DFT results

crystal & symmetry & system & theory & remark & result \\
\hline
aqueous [Ti(C6H6O7)(OH)(H2O)2] & - & distorted octahedral, doublet, ligand bound by 1 alcohol OH and 2 carboxyl O, protonated at carboxyl O and coordinated alcohol O; ligand, in any protonation state: citrate & B3LYP-D4/C-PCM with no outer waters & - & largest harmonic wavenumber 3824 1/cm \\
4H-SiC & P63mc & C on Si's site next to Ti on Si's site, 4H polytype, charge -1, spin 1/2, on the quasi-cubic site of Si and the quasi-cubic site of Si, about C1 symmetry, nucleus: Si with 4 C at 1.84 to 1.90 Å, 3.17 Å from the atom with the most spin & r2SCAN on HSE06 geometries & - & N↑ − N↓ in the atom's Voronoi cell 0.009 electrons \\
O vacancy with added N near the interface of monoclinic HfO2(001) on amorphous SiO2 & - & m-HfO2 side of interface 2, defect-interface separation 0.8 Å & HSE06 & one site in one model; a lower state of another sort isn't counted; not checked against measurements & binding energy (positive if bound) relative to a free N atom (Fermi level at mid-gap of monoclinic HfO2) 3.82 eV \\
one boron atom introduced into the amorphous Ti60Ni40 structure & - & averaged over amorphous models, bottleneck saddle of the minimum-barrier percolation path & r2SCAN & a learned potential made the glass & shortest B–host distance 1.91 Å; number of nearest neighbors of B 6.3 \\
the reaction CH2C* → CHC* + H* on Sc/Si-terminated ScSi(010) (axes c < a < b) & - & - & harmonic transition-state theory on RPBE//rev-vdW-DF2 & - & log₁₀ of the forward rate constant k_f (s⁻¹) at 200 °C 4.0; log₁₀ of the forward rate constant k_f (s⁻¹) at 300 °C 5.6; log₁₀ of the forward rate constant k_f (s⁻¹) at 400 °C 6.7; base-10 logarithm of the per-site reverse rate constant in s⁻¹ at 300 °C and unit coverages 5.5 \\
1.4×10²¹ cm⁻³ Be-doped GaAlAs2 (P-4m2 host, Al-site dopant fraction 12.5%) & - & ordered-alloy model without spin-orbit coupling, periodic arrangement of neutral dopant atoms, undoped bulk r2SCAN cell dimensions & HSE06 on r2SCAN geometries & this method missed its lab check & optical band gap widening of the undoped host with the same number of holes in the rigid-band model 0.389 eV; optical effective mass of the undoped host at the same hole concentration in the rigid-band approximation 0.494 m0; unscreened plasma energy E_p for an equal density of holes in the frozen band structure of the undoped crystal 1.95 eV \\
wurtzite aluminum nitride & P6_3mc & Zr substitutional on Al neighboring a N vacancy (Zr_Al–V_N), charge 0, spin 1, about Cs symmetry, nucleus: Zr with 4 N at 2.10 to 2.86 Å, part of the defect and with the most spin & HSE06 & not checked against measurements & ⁹¹Zr quadrupole coupling constant C_Q 20.5 MHz; quadrupole asymmetry parameter 0.82 \\
(100)-oriented nickel with a clean surface & - & etch step ClF3(g) → Cl (on 4 Ni) + 3 F (each on 2 Ni) (ClF3 breaking its Cl-F bond), 0.96 nm^2 surface supercell & r2SCAN+rVV10 & not checked against measurements; no saddle was found & transition-state energy relative to the initial state of the path 0.00 eV \\